First-principles data

transition-state theory on HSE06-D3(BJ)//r2SCAN+rVV10 run on methylated a-SiO2 (SiOCH model) with 2.8 Si-CH3 and 1.4 OH per nm², reaction Ru(dmbd)(CO)3 → Ru(dmbd)(CO)2* + CO (Ru(dmbd)(CO)3 = tricarbonyl(2,3-dimethylbutadiene)ruthenium), 1.45 nm² cell, gas at 10 Pa (remark: r2SCAN+rVV10 missed its lab check on sticking probabilities; one patch of a glass that a learned potential made; the slab may have a lower form) finished: Arrhenius activation energy for reaction from the adsorbed state (250 °C) = 1.69 eV, base-10 logarithm of the unimolecular rate constant from the adsorbed state in s⁻¹ at 250 °C = -3.1, log10(k_rev/s⁻¹) at 250 °C = 8.5, log10 of the reaction probability per surface collision at 250 °C = -15.5
transition-state theory on rev-vdW-DF2//r2SCAN+rVV10 run on bare Ru(0001), reaction HfCpCl3 → C5H4Cl3Hf* + H* (by C-H scission; HfCpCl3 = trichloro(cyclopentadienyl)hafnium) at a full inhibitor layer of acetylacetone (enol) (bound by Hacac → C5H7O2* + ½ H2; 2.5 per nm²), 1.57 nm² cell, gas at 10 Pa (remark: not checked against measurements; the inhibitors move aside, over an unknown barrier; with estimated vibrations) finished: Arrhenius activation energy for reaction from the adsorbed state (250 °C) = 0.59 eV, base-10 logarithm of the unimolecular rate constant from the adsorbed state in s⁻¹ at 250 °C = 6.3, log10(k_rev/s⁻¹) at 250 °C = 3.7, log10 of the reaction probability per surface collision at 250 °C = -6.4
transition-state theory on HSE06-D3(BJ)//r2SCAN+rVV10 run on amorphous HfO2 with 6.7 OH/nm², reaction O-H* + Hf(MeCp)2Me(OMe) → O-Hf(MeCp)2Me* + MeOH (Hf(MeCp)2Me(OMe) = methoxo(methyl)bis(methylcyclopentadienyl)hafnium) at a full inhibitor layer of acetic acid (bound by AcOH + OH* → C2H3O2* + H2O; 6.7 per nm²), less one molecule per cell,, 1.19 nm² cell, gas at 10 Pa (remark: not checked against measurements; a surface atom is drawn up, over an unknown barrier; an unconfirmed saddle; one patch of a glass that a learned potential made; with estimated vibrations) finished: Arrhenius activation energy for reaction from the adsorbed state (250 °C) = 1.57 eV, base-10 logarithm of the unimolecular rate constant from the adsorbed state in s⁻¹ at 250 °C = -4.3, log10(k_rev/s⁻¹) at 250 °C = 7.0, log10 of the reaction probability per surface collision at 250 °C = -16.1
transition-state theory on rev-vdW-DF2//r2SCAN+rVV10 run on clean W(110) surface, reaction HfCl4 → HfCl3* + Cl* at a full inhibitor layer of acetylacetone (enol) (bound by Hacac → C5H7O2* + ½ H2; 2.7 per nm²), 1.48 nm² cell, gas at 10 Pa (remark: not checked against measurements; from a constrained structure, not a true saddle; the top may be a constrained point on the way into the layer; with estimated vibrations) finished: Arrhenius activation energy for reaction from the adsorbed state (250 °C) = 0.72 eV, base-10 logarithm of the unimolecular rate constant from the adsorbed state in s⁻¹ at 250 °C = 4.9, log10(k_rev/s⁻¹) at 250 °C = 8.9, log10 of the forward rate per site in s⁻¹ at 250 °C, ignoring the reverse reaction = -5.5
transition-state theory on rev-vdW-DF2//r2SCAN+rVV10 run on amorphous Si3N4 with 4.3 NH2 and 4.3 NH per nm², reaction MoO2Br2 → MoO2Br2* (in which the surface's Si-N bond parts) at a full inhibitor layer of acetic acid (bound by AcOH + NH2* → C2H3O2* + NH3; 4.3 per nm²), 1.16 nm² cell, gas at 10 Pa (remark: not checked against measurements; its edge-sharing tetrahedra may be unusually reactive; one patch of a glass that a learned potential made; the slab has a lower form; with estimated vibrations) finished: Arrhenius activation energy for reaction from the adsorbed state (400 °C) = 1.02 eV, base-10 logarithm of the unimolecular rate constant from the adsorbed state in s⁻¹ at 400 °C = 4.8, log10(k_rev/s⁻¹) at 400 °C = 4.4, log10 of the forward rate per site in s⁻¹ at 400 °C, ignoring the reverse reaction = -3.2